DFT results

a free-standing (111) film of 6 cation layers cut from polar orthorhombic (Pca21) Hf0.5Zr0.5O2 (polar axis c, Hf and Zr in alternate planes, 1×2 cell, with 2 × (OH⁻ added on the positive face and H⁺ added on the negative face), doped with 2 Y for Hf and 1 O vacancy per 91 Å² cell, dopants in the outermost cation layer at the polarization's positive face) was studied in one-shot HSE06 on r2SCAN+rVV10 orbitals and geometries (remark: the same calculation in r2SCAN+rVV10 missed its lab check; includes a lasting rearrangement of the host), where its segregation energy relative to the middle of the film (negative = favorable) equals -1.744 eV per Y.